DFT results

1. Co3Ge (space group Pm-3m): PBEsol+DMFT largest paramagnetic-state d-shell local moment at long times 0.690 Bohr magnetons, maximum short-time (τ = 0) d-shell moment 1.552 Bohr magnetons, m*/m_band 2.214
2. B2 RuV (space group Pm-3m, #221): PBEsol+DMFT largest paramagnetic-state d-shell local moment at long times 0.451 Bohr magnetons, maximum short-time (τ = 0) d-shell moment 1.890 Bohr magnetons, m*/m_band 1.384